Compound; Space group; Case; Method; Remark; E_form [eV]
trigonal NbW3Se6Te2; P3m1; neutral niobium-on-tellurium antisite defect (site 1 of 2), relative to the pure elements, supercell of 36 atoms; r2SCAN; doubtful: it includes the strain energy of another functional's geometry; 2.54
orthorhombic InGa6As5Sb2; Imm2; neutral vacancy on the arsenic sublattice (site 5 of 5), relative to the pure elements, supercell of 28 atoms; BEEF-vdW; -; 2.56